## amorphous InGaZnO4 (cooled at 270 K/ps), O atom (bonded to 1 In and 2 Ga; 2.44 Å from the defect) at an O vacancy holding one H (charge -1; as H on metal; the missing O was bonded to 1 In, 1 Ga and 1 Zn; nearest metals Zn at 1.5 Å, Ga at 2.0 Å, In at 2.8 Å, In at 3.2 Å and Ga at 3.3 Å)
DFT (r2SCAN) results
remark: not checked against measurements; a learned potential made the glass; it may ionize in a larger cell; metals trap two of the electrons, and in HSE06 such forms are almost never as stable as charge +1; without the cell's charged background, about 0.2 eV higher per unit of positive charge; with the core hole its sign may differ
initial-state O 1s binding-energy shift (relative to its element's mean in the defect-free film): -0.27 eV
initial-state O 1s binding-energy shift (relative to the same atom without the defect): 0.18 eV